At the SevenNet-0 (machine-learned potential) level, tetragonal LaC2 (remark: without LO-TO splitting) shows a highest zone-center phonon frequency of 1668 cm⁻¹.
According to vdW-DF-C09, AsSeCl (P3m1) (+3% biaxial strain in the (0001) plane) (remark: without LO-TO splitting) has a highest zone-center phonon frequency of 266 cm⁻¹.
At the PET-OMat-S (machine-learned potential) level, Na2SnCd2Te4 (#12) (remark: without LO-TO splitting) shows a highest zone-center phonon frequency of 158 cm⁻¹.
At the GGA-PBEsol level, RuCoNiAl3 (P4mm) (+2% biaxial strain in the (110) plane) (remark: without LO-TO splitting) shows a highest zone-center phonon frequency of 370 cm⁻¹.
At the GGA-PBEsol level, LaYO2 (R-3m) (remark: without LO-TO splitting) shows a highest zone-center phonon frequency of 567 cm⁻¹.
At the HSE level, AgTaCl6 (#148) (+1.5% biaxial strain parallel to (0001)) (remark: without LO-TO splitting) shows a highest zone-center phonon frequency of 380 cm⁻¹.
According to LDA, SnC2O4 (#15) (remark: without LO-TO splitting) has a highest zone-center phonon frequency of 1653 cm⁻¹.
At the r²SCAN level, SrMg2Bi2 (I4/mmm) (+2% biaxial strain in the (001) plane, other dimensions held) (remark: without LO-TO splitting) shows a highest zone-center phonon frequency of 241 cm⁻¹.
According to GGA-PBEsol, SrPb4Se5 (#71) (remark: without LO-TO splitting) has a highest zone-center phonon frequency of 158 cm⁻¹.
According to r²SCAN, CaAgZnSi2 (I-4m2) (+1.5% biaxial strain in the (001) plane) (remark: without LO-TO splitting) has a highest zone-center phonon frequency of 458 cm⁻¹.
At the PET-OMAD-S (machine-learned potential) level, LaHfN2 (#166) (remark: without LO-TO splitting) shows a highest zone-center phonon frequency of 546 cm⁻¹.
According to GGA-PBEsol, CaCdOS (#186) (remark: without LO-TO splitting) has a highest zone-center phonon frequency of 541 cm⁻¹.
According to PET-OMat-S (machine-learned potential), Sr2CuO3 (#71) (remark: without LO-TO splitting) has a highest zone-center phonon frequency of 500 cm⁻¹.
At the r²SCAN level, CoPt4Ni (P4/mmm) (+2.25% uniaxial strain along [100], other dimensions held) (remark: without LO-TO splitting) shows a highest zone-center phonon frequency of 238 cm⁻¹.
At the HSE level, ScIr2Pb (Fm-3m) (remark: without LO-TO splitting) shows a highest zone-center phonon frequency of 234 cm⁻¹.
According to PET-OMat-S (machine-learned potential), Zn5Hg3S8 (#156) (remark: without LO-TO splitting) has a highest zone-center phonon frequency of 320 cm⁻¹.